Compound & Symmetry & System & Method & Remark & Work function Φ [eV] \\
\hline
inverse Heusler Mn$_2$CoSb (110) surface & - & thickness t = 6.3 Å & HSE06 & doubtful & 4.05 \\
tetragonal CaMg$_5$La$_2$ (100) surface & I4/mmm & thickness t = 12.4 Å & PBEsol & - & 3.25 \\
Sc2ZrIn & I4/mmm & (100) surface, 13.1 Å film & BEEF-vdW & - & 3.65 \\
tetragonal BaZn$_2$AlGe (100) surface & I4mm & thickness t = 11.1 Å & HISS+SOC & - & 3.36 \\
monoclinic Nb$_2$Ni$_7$ (001) surface & C2/m & thickness t = 5.9 Å & PBEsol & - & 5.13 \\
hexagonal Ti$_4$Ir$_3$ (0001) surface & P6$_3$/m & thickness t = 11.0 Å & HSE06 & - & 4.34 \\
tetragonal Y$_3$Ag$_2$Al (110) surface & P4/mmm & thickness t = 10.1 Å & r2SCAN & - & 3.47 \\
orthorhombic Ba$_2$PtSi (010) surface & Amm2 & thickness t = 10.1 Å & HSE06 & - & 2.61 \\
tetragonal Ti$_3$Ru$_2$Pt (101) surface & P4/mmm & thickness t = 11.7 Å & r2SCAN+rVV10+SOC & - & 3.76 \\
NiCu2Sn4 & C2/m & (010) surface, 10.3 Å film & PBEsol & - & 4.45 \\
LaAgPb & - & (11-20) film, about 7 Å thick, with Au for the outermost Ag & r2SCAN & - & 3.72 \\
rhombohedral PdNiCu$_2$ (10-10) surface & R-3m & thickness t = 4.5 Å & WC & doubtful & 4.83 \\
tetragonal Ru$_3$Ir$_2$NiAl$_2$ (110) surface & P4/mmm & thickness t = 9.6 Å & r2SCAN+rVV10 & - & 5.09 \\
WMoPt4 & - & (110) film, about 8 Å thick, with V for the outermost Mo & HSE12s & - & 4.97 \\
hexagonal Ca$_3$ZnAl$_3$Sn$_2$ (10-10) surface & P-62m & thickness t = 18.8 Å & HSE06 & - & 3.17 \\
tetragonal Ni$_2$CuAl (100) surface & I4/mmm & thickness t = 9.3 Å & r2SCAN+rVV10 & - & 4.75 \\
hexagonal MnFe (11-20) surface & P-6m2 & thickness t = 6.1 Å & PBEsol & doubtful & 4.05 \\
BaPdGeSi2 & I4mm & (100) surface, 8.8 Å film & optPBE-vdW & - & 3.77 \\
theta-CuGa$_2$ (001) surface & - & thickness t = 17.3 Å & v2-sregTM & - & 4.79 \\
tetragonal La$_2$Sc$_2$BiSb (100) surface & I4mm & thickness t = 6.8 Å & vdW-DF3-opt2 & - & 3.40 \\
HfZrSn & P-62m & (10-10) surface, 13.3 Å film & HSE06 & - & 3.84 \\
Y2ZnAl & Fm-3m & (110) surface, 10.0 Å film & HISS & - & 3.68 \\
Mg4AgIn5 & P4/mmm & (110) surface, 6.8 Å film & r2SCAN & - & 3.95 \\
MnIr$_5$ & - & (010) film, ≈11 Å thick, Ir → Pt substitution at the outermost Ir sites & HSE06 & - & 5.31 \\
tetragonal YSc$_2$ZrSb$_2$ (100) surface & I4mm & thickness t = 6.2 Å & HSE06 & - & 3.35 \\
Ta$_2$W$_3$Mo$_2$ & - & (10-11) film, ~11 Å thick, indexed on the ordered crystal's axes, outermost Ta replaced by Al & HSE06 & - & 4.40 \\
tetragonal Hf$_6$MoAl (100) surface & I4/mmm & thickness t = 11.3 Å & HSEsol & - & 4.12 \\
tetragonal Ba$_6$CaMg (100) surface & I4/mmm & thickness t = 15.9 Å & PBEsol & - & 2.50 \\
YGaGe & P3m1 & (11-20) surface, 6.2 Å film & HISS & doubtful: the cell's symmetry or starting geometry may have kept it from a lower structure & 4.25 \\
cubic NpN (neptunium nitride) & Fm-3m & (001) surface plane, thickness t = 9.6 Å & r2SCAN & - & 2.21 \\
Ti3Ir2Zn3 & P-62m & (10-10) surface, 12.0 Å film & r2SCAN+SOC & - & 4.09 \\
rhombohedral Ti$_2$Pd$_2$Sn (0001) surface & R-3m & thickness t = 4.7 Å & r2SCAN+D3(BJ)-ATM & - & 4.26 \\